Calculated properties

Q: What does r2SCAN meta-GGA give for an O atom (bonded to 2 In, 1 Ga and 1 Zn; to 1 In, 1 Ga and 1 Zn without the defect; 2.61 Å from the defect) at interstitial H (charge +1; as a hydroxyl; nearest metals Zn at 2.4 Å, In at 2.5 Å, Zn at 2.5 Å, Ga at 2.6 Å and Zn at 2.7 Å) in amorphous In-Ga-Zn oxide (In:Ga:Zn = 3:2:1) (remark: not checked against measurements; a learned potential made the glass; without the cell's charged background, about 0.2 eV higher per unit of positive charge; with the core hole its sign may differ)?
A: The O 1s BE shift (initial state only) vs. mean O BE of the defect-free film is 0.07 eV and the initial-state contribution to the O 1s binding energy shift, referenced to the same atom with no defect present is 0.33 eV.

Q: What does r2SCAN meta-GGA give for an O atom (bonded to 1 Ga and 2 Zn; to 1 Ga and 3 Zn without the defect; 2.84 Å from the defect) at an O vacancy holding one H (charge +1; as H on metal; the missing O was bonded to 1 Ga and 3 Zn; nearest metals Zn at 1.9 Å, Zn at 1.9 Å, Ga at 2.4 Å, Zn at 3.0 Å and Ga at 3.4 Å) in amorphous multicomponent oxide with In, Ga and Zn cations in a mole ratio of 1:3:2 (remark: not checked against measurements; a learned potential made the glass; without the cell's charged background, about 0.2 eV higher per unit of positive charge; with the core hole its sign may differ)?
A: The O 1s BE shift (initial state only) vs. mean O BE of the defect-free film is -0.50 eV and the initial-state contribution to the O 1s binding energy shift, referenced to the same atom with no defect present is -0.86 eV.

Task: estimate the r2SCAN meta-GGA result for an O atom (bonded to 3 In; 3.00 Å from the defect) at interstitial H (charge +1; as a hydroxyl; nearest metals In at 2.4 Å, In at 2.4 Å, In at 2.5 Å, In at 2.7 Å and In at 3.5 Å) in amorphous In2O3 (remark: not checked against measurements; a learned potential made the glass; the structure isn't a minimum in HSE06; without the cell's charged background, about 0.2 eV higher per unit of positive charge; with the core hole its sign may differ).
Answer: O 1s BE shift (initial state only) vs. mean O BE of the defect-free film -0.07 eV and initial-state contribution to the O 1s binding energy shift, referenced to the same atom with no defect present 0.05 eV

Task: estimate the r2SCAN meta-GGA result for an O atom (bonded to 4 In; 2.76 Å from the defect) at an O vacancy with one H 2.7 Å away (charge -1; as H on metal; the missing O was bonded to 3 In and 1 Zn; the metals nearest to the vacant site are In at 1.5 Å, In at 2.1 Å, Zn at 2.2 Å, In at 2.4 Å and In at 3.7 Å) in amorphous In-Zn-O with In:Zn = 2:1 (remark: not checked against measurements; a learned potential made the glass; it may ionize in a larger cell; metals trap two of the electrons, and in HSE06 such forms are almost never as stable as charge +1; without the cell's charged background, about 0.2 eV higher per unit of positive charge; with the core hole its sign may differ).
Answer: O 1s BE shift (initial state only) vs. mean O BE of the defect-free film -0.06 eV and initial-state contribution to the O 1s binding energy shift, referenced to the same atom with no defect present 0.00 eV

Q: What does r2SCAN meta-GGA give for an O atom (bonded to 1 In, 2 Ga and 1 Zn; 3.05 Å from the defect) at an O vacancy holding one H (charge -1; as H on metal; the missing O was bonded to 1 In, 1 Ga and 2 Zn; nearest metals Zn at 1.8 Å, Zn at 1.9 Å, Ga at 2.1 Å, In at 2.4 Å and In at 3.4 Å) in amorphous multicomponent oxide with In, Ga and Zn cations in a mole ratio of 2:3:1 (remark: not checked against measurements; a learned potential made the glass; metals trap two of the electrons, and in HSE06 such forms are almost never as stable as charge +1; without the cell's charged background, about 0.2 eV higher per unit of positive charge; with the core hole its sign may differ)?
A: The O 1s BE shift (initial state only) vs. mean O BE of the defect-free film is 0.44 eV and the initial-state contribution to the O 1s binding energy shift, referenced to the same atom with no defect present is -0.23 eV.

Q: What does r2SCAN meta-GGA give for an O atom (bonded to 1 In, 1 Ga and 2 Zn; 2.92 Å from the defect) at an O vacancy holding two H (charge +2; as one H on metal and a hydroxyl; the missing O was bonded to 1 In, 1 Ga and 1 Zn; nearest metals Ga at 2.1 Å, Zn at 2.2 Å, In at 2.7 Å, Ga at 2.8 Å and Zn at 3.1 Å) in amorphous multicomponent oxide with In, Ga and Zn cations in a mole ratio of 1:4:1 (remark: not checked against measurements; a learned potential made the glass; without the cell's charged background, about 0.2 eV higher per unit of positive charge; with the core hole its sign may differ)?
A: The O 1s BE shift (initial state only) vs. mean O BE of the defect-free film is 0.11 eV and the initial-state contribution to the O 1s binding energy shift, referenced to the same atom with no defect present is 0.12 eV.

Q: What does r2SCAN meta-GGA give for an O atom (bonded to 2 In and 2 Ga; 2.66 Å from the defect) at an O vacancy with one H 4.6 Å away (charge +1; as H on metal; the missing O was bonded to 1 In and 3 Zn; the metals nearest to the vacant site are Zn at 1.9 Å, Zn at 2.3 Å, In at 2.6 Å, Zn at 2.9 Å and Ga at 3.2 Å) in melt-quenched amorphous InGaZnO₄ (quench rate 270 K/ps) (remark: not checked against measurements; a learned potential made the glass; includes a lasting rearrangement of the glass; without the cell's charged background, about 0.2 eV higher per unit of positive charge; with the core hole its sign may differ)?
A: The O 1s BE shift (initial state only) vs. mean O BE of the defect-free film is 0.29 eV and the initial-state contribution to the O 1s binding energy shift, referenced to the same atom with no defect present is -0.15 eV.

Task: estimate the r2SCAN meta-GGA result for an O atom (bonded to 3 Ga; 3.05 Å from the defect) at an O vacancy with one H 3.0 Å away (charge -1; as H on metal; the missing O was bonded to 3 Ga; the metals nearest to the vacant site are Ga at 1.0 Å, Ga at 1.8 Å, Ga at 2.5 Å, Ga at 3.0 Å and Ga at 3.2 Å) in amorphous form of Ga₂O₃ (remark: not checked against measurements; a learned potential made the glass; metals trap two of the electrons; includes a lasting rearrangement of the glass; without the cell's charged background, about 0.2 eV higher per unit of positive charge; with the core hole its sign may differ).
Answer: O 1s BE shift (initial state only) vs. mean O BE of the defect-free film -0.17 eV and initial-state contribution to the O 1s binding energy shift, referenced to the same atom with no defect present 0.05 eV

Task: estimate the r2SCAN meta-GGA result for an O atom (bonded to 2 Ga and 1 Zn; 3.01 Å from the defect) at interstitial H (charge -1; as a hydroxyl; nearest metals Zn at 2.6 Å, Ga at 2.6 Å, Zn at 2.7 Å, Zn at 2.8 Å and Ga at 2.9 Å) in amorphous Ga-Zn-O with Ga:Zn = 1:1 (remark: not checked against measurements; a learned potential made the glass; metals trap two of the electrons; without the cell's charged background, about 0.2 eV higher per unit of positive charge; with the core hole its sign may differ).
Answer: O 1s BE shift (initial state only) vs. mean O BE of the defect-free film -0.58 eV and initial-state contribution to the O 1s binding energy shift, referenced to the same atom with no defect present -0.05 eV

Q: What does r2SCAN meta-GGA give for an O atom (bonded to 1 In and 3 Zn; 2.54 Å from the defect) at an O vacancy holding one H (charge -1; as H on metal; the missing O was bonded to 2 In and 2 Zn; nearest metals Zn at 1.9 Å, In at 1.9 Å, Zn at 2.4 Å, In at 2.6 Å and Zn at 3.0 Å) in amorphous In-Zn-O with In:Zn = 1:2 (remark: not checked against measurements; a learned potential made the glass; it may ionize in a larger cell; metals trap two of the electrons, and in HSE06 such forms are almost never as stable as charge +1; without the cell's charged background, about 0.2 eV higher per unit of positive charge; with the core hole its sign may differ)?
A: The O 1s BE shift (initial state only) vs. mean O BE of the defect-free film is -0.45 eV and the initial-state contribution to the O 1s binding energy shift, referenced to the same atom with no defect present is -0.29 eV.

Task: estimate the r2SCAN meta-GGA result for an O atom (bonded to 2 In and 1 Zn; 3.46 Å from the defect) at an O vacancy with one H 2.1 Å away (charge -1; as H on metal; the missing O was bonded to 2 In and 1 Ga; the metals nearest to the vacant site are Ga at 1.5 Å, In at 1.7 Å, In at 2.3 Å, Ga at 3.8 Å and In at 3.9 Å) in amorphous multicomponent oxide with In, Ga and Zn cations in a mole ratio of 2:1:1 (remark: not checked against measurements; a learned potential made the glass; metals trap two of the electrons, and in HSE06 such forms are almost never as stable as charge +1; without the cell's charged background, about 0.2 eV higher per unit of positive charge; with the core hole its sign may differ).
Answer: O 1s BE shift (initial state only) vs. mean O BE of the defect-free film -0.29 eV and initial-state contribution to the O 1s binding energy shift, referenced to the same atom with no defect present 0.05 eV

Task: estimate the r2SCAN meta-GGA result for interstitial H (charge -1; with two electrons trapped on metals) in amorphous multicomponent oxide with In, Ga and Zn cations in a mole ratio of 1:3:6 (remark: not checked against measurements; a learned potential made the glass; without the cell's charged background, about 0.2 eV higher per unit of positive charge; with the core hole its sign may differ; some sites may ionize in a larger cell; some sites include a lasting rearrangement of the glass; most sites are probably less stable than at charge +1).
Answer: O 1s core-level shift ΔE_B in the initial-state approximation, averaged over O within 4 Å of the defect excluding hydroxyl groups and referenced to those atoms without the defect (mean value for 32 sites) -0.09 eV, initial-state O 1s BE shift (avg. over non-OH O within 4 Å of the defect vs. same atoms without it, min. of 32 sites) -0.34 eV and ΔBE(O 1s) (initial state, with defect minus without for the same atoms, mean over non-OH O at r ≤ 4 Å from the defect, max over 32 sites) 0.17 eV

Task: estimate the r2SCAN meta-GGA result for an O atom (bonded to 1 In and 2 Zn; 3.07 Å from the defect) at an O vacancy (charge +2; the missing O was bonded to 1 In, 1 Ga and 2 Zn; nearest metals Zn at 2.6 Å, In at 2.6 Å, Ga at 2.7 Å, Zn at 2.8 Å and Ga at 3.2 Å) in amorphous In-Ga-Zn oxide (In:Ga:Zn = 1:1:4) (remark: not checked against measurements; a learned potential made the glass; without the cell's charged background, about 0.2 eV higher per unit of positive charge; with the core hole its sign may differ).
Answer: O 1s BE shift (initial state only) vs. mean O BE of the defect-free film -0.22 eV and initial-state contribution to the O 1s binding energy shift, referenced to the same atom with no defect present -0.09 eV

Q: What does r2SCAN meta-GGA give for an O atom (bonded to 2 In and 1 Ga; 3.19 Å from the defect) at an O vacancy holding two H (charge +2; as one H on metal and a hydroxyl; the missing O was bonded to 3 In and 1 Zn; nearest metals In at 2.1 Å, In at 2.2 Å, Zn at 2.7 Å, In at 2.7 Å and Zn at 2.9 Å) in amorphous In-Ga-Zn oxide (In:Ga:Zn = 3:1:1) (remark: not checked against measurements; a learned potential made the glass; without the cell's charged background, about 0.2 eV higher per unit of positive charge; with the core hole its sign may differ)?
A: The O 1s BE shift (initial state only) vs. mean O BE of the defect-free film is -0.03 eV and the initial-state contribution to the O 1s binding energy shift, referenced to the same atom with no defect present is -0.01 eV.

Q: What does r2SCAN meta-GGA give for an O atom (bonded to 3 In; 3.06 Å from the defect) at an O vacancy holding one H (charge +1; as H on metal; the missing O was bonded to 3 In and 1 Zn; nearest metals In at 2.1 Å, In at 2.2 Å, In at 2.6 Å, Zn at 3.3 Å and In at 3.4 Å) in amorphous In-Zn oxide (In:Zn = 5:1) (remark: not checked against measurements; a learned potential made the glass; without the cell's charged background, about 0.2 eV higher per unit of positive charge; with the core hole its sign may differ)?
A: The O 1s BE shift (initial state only) vs. mean O BE of the defect-free film is 0.38 eV and the initial-state contribution to the O 1s binding energy shift, referenced to the same atom with no defect present is 0.10 eV.

Q: What does r2SCAN meta-GGA give for an O atom (bonded to 1 Ga and 2 Zn; to 1 Ga and 3 Zn without the defect; 3.58 Å from the defect) at an O vacancy holding one H (charge -1; as H on metal; the missing O was bonded to 3 Ga; nearest metals Ga at 1.5 Å, Ga at 1.9 Å, Ga at 2.0 Å, Zn at 2.5 Å and Zn at 3.4 Å) in amorphous Ga-Zn-O with Ga:Zn = 1:2 (remark: not checked against measurements; a learned potential made the glass; it may ionize in a larger cell; metals trap two of the electrons, and in HSE06 such forms are almost never as stable as charge +1; without the cell's charged background, about 0.2 eV higher per unit of positive charge; with the core hole its sign may differ)?
A: The O 1s BE shift (initial state only) vs. mean O BE of the defect-free film is -0.56 eV and the initial-state contribution to the O 1s binding energy shift, referenced to the same atom with no defect present is -0.28 eV.

Q: What does r2SCAN meta-GGA give for an O atom (bonded to 1 In and 2 Zn; 3.28 Å from the defect) at an O vacancy with one H 3.2 Å away (charge -1; as H on metal; the missing O was bonded to 4 Zn; the metals nearest to the vacant site are Zn at 1.5 Å, Zn at 1.6 Å, Zn at 2.0 Å, Zn at 2.7 Å and Zn at 3.2 Å) in amorphous In-Zn-O with In:Zn = 1:3 (remark: not checked against measurements; a learned potential made the glass; it may ionize in a larger cell; metals trap two of the electrons, and in HSE06 such forms are almost never as stable as charge +1; without the cell's charged background, about 0.2 eV higher per unit of positive charge; with the core hole its sign may differ)?
A: The O 1s BE shift (initial state only) vs. mean O BE of the defect-free film is -0.45 eV and the initial-state contribution to the O 1s binding energy shift, referenced to the same atom with no defect present is -0.11 eV.

Q: What does r2SCAN meta-GGA give for an O atom (bonded to 2 In and 3 Zn; 3.82 Å from the defect) at an O vacancy with one H 2.7 Å away (charge -1; as H on metal; the missing O was bonded to 4 Zn; the metals nearest to the vacant site are Zn at 1.6 Å, Zn at 1.7 Å, Zn at 1.7 Å, Zn at 2.8 Å and Zn at 3.1 Å) in amorphous In-Zn-O with In:Zn = 1:5 (remark: not checked against measurements; a learned potential made the glass; metals trap two of the electrons, and in HSE06 such forms are almost never as stable as charge +1; without the cell's charged background, about 0.2 eV higher per unit of positive charge; with the core hole its sign may differ)?
A: The O 1s BE shift (initial state only) vs. mean O BE of the defect-free film is 0.20 eV and the initial-state contribution to the O 1s binding energy shift, referenced to the same atom with no defect present is -0.18 eV.

Q: What does r2SCAN meta-GGA give for an O atom (bonded to 3 In and 1 Ga; 3.45 Å from the defect) at interstitial H (charge -1; as a hydroxyl; nearest metals In at 2.5 Å, In at 2.5 Å, In at 2.5 Å, Ga at 2.9 Å and Ga at 3.1 Å) in amorphous In-Ga-O with In:Ga = 1:2 (remark: not checked against measurements; a learned potential made the glass; metals trap two of the electrons, and in HSE06 such forms are almost never as stable as charge +1; includes a lasting rearrangement of the glass; without the cell's charged background, about 0.2 eV higher per unit of positive charge; with the core hole its sign may differ)?
A: The O 1s BE shift (initial state only) vs. mean O BE of the defect-free film is -0.32 eV and the initial-state contribution to the O 1s binding energy shift, referenced to the same atom with no defect present is 0.00 eV.

Task: estimate the r2SCAN meta-GGA result for an O atom (bonded to 3 In; to 4 In without the defect; 3.93 Å from the defect) at interstitial H (charge -1; as H on metal; nearest metals In at 1.9 Å, In at 2.0 Å, In at 2.6 Å, In at 3.2 Å and In at 3.5 Å) in amorphous In-Zn-O with In:Zn = 1:1 (remark: not checked against measurements; a learned potential made the glass; usually not the lowest form at this charge; without the cell's charged background, about 0.2 eV higher per unit of positive charge; with the core hole its sign may differ).
Answer: O 1s BE shift (initial state only) vs. mean O BE of the defect-free film -0.60 eV and initial-state contribution to the O 1s binding energy shift, referenced to the same atom with no defect present -0.17 eV

Task: estimate the r2SCAN meta-GGA result for an O atom (bonded to 1 In and 2 Ga; 3.77 Å from the defect) at interstitial H (charge -1; as a hydroxyl; nearest metals Ga at 2.6 Å, Ga at 2.7 Å, Ga at 2.8 Å, Ga at 2.9 Å and Ga at 3.0 Å) in amorphous In-Ga-O with In:Ga = 1:5 (remark: not checked against measurements; a learned potential made the glass; metals trap two of the electrons, and in HSE06 such forms are almost never as stable as charge +1; includes a lasting rearrangement of the glass; without the cell's charged background, about 0.2 eV higher per unit of positive charge; with the core hole its sign may differ).
Answer: O 1s BE shift (initial state only) vs. mean O BE of the defect-free film -0.43 eV and initial-state contribution to the O 1s binding energy shift, referenced to the same atom with no defect present -0.15 eV

Task: estimate the r2SCAN meta-GGA result for an O atom (bonded to 2 In, 1 Ga and 1 Zn; 3.12 Å from the defect) at an O vacancy (charge +2; the missing O was bonded to 3 In and 1 Ga; nearest metals Ga at 2.3 Å, In at 2.6 Å, In at 2.6 Å, In at 2.6 Å and Zn at 2.7 Å) in amorphous In-Ga-Zn oxide (In:Ga:Zn = 4:1:1) (remark: not checked against measurements; a learned potential made the glass; without the cell's charged background, about 0.2 eV higher per unit of positive charge; with the core hole its sign may differ).
Answer: O 1s BE shift (initial state only) vs. mean O BE of the defect-free film 0.55 eV and initial-state contribution to the O 1s binding energy shift, referenced to the same atom with no defect present 0.16 eV

Q: What does r2SCAN meta-GGA give for an O atom (bonded to 1 In, 1 Ga and 1 Zn; 2.70 Å from the defect) at an O vacancy (charge +2; the missing O was bonded to 1 In, 2 Ga and 1 Zn; nearest metals In at 2.2 Å, Ga at 2.3 Å, Ga at 2.3 Å, Zn at 2.4 Å and Ga at 3.2 Å) in amorphous In-Ga-Zn oxide (In:Ga:Zn = 1:2:1) (remark: not checked against measurements; a learned potential made the glass; includes a lasting rearrangement of the glass; without the cell's charged background, about 0.2 eV higher per unit of positive charge; with the core hole its sign may differ)?
A: The O 1s BE shift (initial state only) vs. mean O BE of the defect-free film is 0.62 eV and the initial-state contribution to the O 1s binding energy shift, referenced to the same atom with no defect present is 0.65 eV.

Q: What does r2SCAN meta-GGA give for an O atom (bonded to 1 Ga and 2 Zn; 2.94 Å from the defect) at an O vacancy with one H 2.8 Å away (charge -1; as H on metal; the missing O was bonded to 2 Ga and 1 Zn; the metals nearest to the vacant site are Ga at 1.5 Å, Ga at 1.5 Å, Zn at 2.6 Å, Ga at 3.5 Å and Zn at 3.5 Å) in amorphous Ga-Zn-O with Ga:Zn = 2:1 (remark: not checked against measurements; a learned potential made the glass; metals trap two of the electrons; without the cell's charged background, about 0.2 eV higher per unit of positive charge; with the core hole its sign may differ)?
A: The O 1s BE shift (initial state only) vs. mean O BE of the defect-free film is -0.43 eV and the initial-state contribution to the O 1s binding energy shift, referenced to the same atom with no defect present is 0.32 eV.